Computed values

MgBeSi<sub>2</sub>P<sub>4</sub> (No. 4)
functional: HSE06
calculated E<sub>g</sub>: 2.07 eV

Ac<sub>2</sub>InAlO<sub>6</sub> (No. 148)
functional: HSE06
calculated E<sub>g</sub>: 5.40 eV